## dissociation of adsorbed SiH₃SiH₂SiH₂ into adsorbed SiH₂SiH₂ and SiH₃ on the Si-terminated TaSi₂(101̄2) surface
r²SCAN+rVV10//rev-vdW-DF2 results
remark: the same calculation in rev-vdW-DF2 missed its lab check
activation barrier relative to the adsorbed reactant: 0.29 eV